| Crystal | Space group | Case | Theory | Result |
|---|---|---|---|---|
| hafnium nickel silicide (HfNi₂Si₂) | Fmmm | - | LDA | density of states within about 0.4 eV of the Fermi energy 0.556 states/eV per atom |
| intermetallic PtAg₅ | P2/m | - | optB88-vdW | density of states within about 0.4 eV of the Fermi energy 0.271 states/eV per atom |
| intermetallic LaGaAl₃ | Fmm2 | - | r2SCAN | density of states within about 0.4 eV of the Fermi energy 0.445 states/eV per atom |
| anti-rutile Ti₂N | - | - | HISS | density of states within about 0.4 eV of the Fermi energy 0.330 states/eV per atom; highest zone-center phonon frequency of the computed cell 667.9 cm-1 |
| PtGe | Imm2 | on the lattice of SnGe | HSE06 | density of states within about 0.4 eV of the Fermi energy 0.446 states/eV per atom |
| La₆SbAs₃Se₂ | C2 | - | r²SCAN+SOC | density of states within about 0.4 eV of the Fermi energy 0.352 states/eV per atom |
| zirconium tantalum niobium germanide (Zr₂TaNbGe₂) | Immm | - | AM05 | density of states within about 0.4 eV of the Fermi energy 0.525 states/eV per atom |
| intermetallic TaAl₂ | P4/mmm | - | r2SCAN | density of states within about 0.4 eV of the Fermi energy 0.564 states/eV per atom; intraband plasma frequency ω_p (isotropic average) 4.159 eV; intraband plasma energy for polarisation parallel to the basal plane 2.943 eV; ω_p ∥ c 5.879 eV; mean ρ_0 × λ over crystal directions 15.24 10⁻¹⁶ Ω m²; ρλ figure of merit for basal-plane transport 27.32 10⁻¹⁶ Ω m² |
| Ti3Zn6Si2Ge | C2/m | - | optB86b-vdW | density of states within about 0.4 eV of the Fermi energy 0.363 states/eV per atom |
| VCr3 | Immm | - | LDA | density of states within about 0.4 eV of the Fermi energy 0.637 states/eV per atom |
| CsCl-type PdLi | - | - | PBEsol | density of states within about 0.4 eV of the Fermi energy 0.352 states/eV per atom; Voigt–Reuss–Hill shear modulus 35.06 GPa; VRH Young's modulus 92.62 GPa; elastic modulus C11 112.8 GPa; elastic modulus C12 72.96 GPa; elastic modulus C44 51.15 GPa |
| AgMgSeSO₆ | Cm | - | HSE06 | density of states within about 0.4 eV of the Fermi energy 0.184 states/eV per atom |
| intermetallic Ti₂V₂NiZn | I-4m2 | - | BEEF-vdW | density of states within about 0.4 eV of the Fermi energy 1.222 states/eV per atom |
| palladium indium fluoride (Pd₂InF₈) | C2/m | - | PBEsol+SOC | density of states within about 0.4 eV of the Fermi energy 0.241 states/eV per atom |
| Sr2LaAl9 | R-3m | - | r2SCAN | density of states within about 0.4 eV of the Fermi energy 0.436 states/eV per atom |
| In₂Ge₂Ga₂Te₃Se₃ | Amm2 | - | HISS | density of states within about 0.4 eV of the Fermi energy 0.243 states/eV per atom |
| intermetallic Sr₃MgAg₂ | P4/mmm | - | HSE06 | density of states within about 0.4 eV of the Fermi energy 0.704 states/eV per atom |
| Ni2PtAg3Bi6 | R-3 | +0.5% biaxial strain in the (0001) plane | WC | density of states within about 0.4 eV of the Fermi energy 0.414 states/eV per atom |
| intermetallic TaCo₅ | Cmmm | - | LDA | density of states within about 0.4 eV of the Fermi energy 1.253 states/eV per atom; spin polarization ratio near the Fermi energy -26.67 %; maximum local spin moment 1.179 μ_B |
| cadmium tin selenide (CdSnSe) | P3m1 | - | HSE06 | density of states within about 0.4 eV of the Fermi energy 0.292 states/eV per atom |
| Zn₄Mg₂Sb₃As | Cm | - | PBEsol | density of states within about 0.4 eV of the Fermi energy 0.176 states/eV per atom; excess enthalpy over a mechanical mixture of P-3m1 MgZn₂As₂ and P-3m1 MgZn₂Sb₂ 13.38 meV atom⁻¹ |
| intermetallic Ca₃YLu₂Ir₆ | Cmmm | - | HSE06 | density of states within about 0.4 eV of the Fermi energy 0.309 states/eV per atom; Voigt–Reuss–Hill shear modulus 55.77 GPa; VRH Young's modulus 143.4 GPa; Poisson's ratio ν_H in the Hill approximation 0.286; isotropic aggregate V_P 3.890 km/s; shear sound speed (polycrystalline) 2.130 km/s |
| Ti2RhAl8 | P4/mmm | - | HSE06 | density of states within about 0.4 eV of the Fermi energy 0.348 states/eV per atom |
| WPO₄ | Amm2 | - | r2SCAN | density of states within about 0.4 eV of the Fermi energy 0.303 states/eV per atom; highest zone-center phonon frequency of the computed cell 1016 cm-1 |